First-principles data

| Compound | Symmetry | Case | Method | Remark | Voronoi atomic spin population ρ [electrons] |
|---|---|---|---|---|---|
| diamond cubic Si | Fd-3m | interstitial C next to interstitial O, charge +1, spin 1/2, about Cs symmetry, nucleus: Si with 1 C at 1.81 Å and 3 Si at 2.34 to 2.39 Å, 1.81 Å from the atom with the most spin | DD-PBE0 on HSE06 geometries | sensitive to the k-mesh | 0.024 |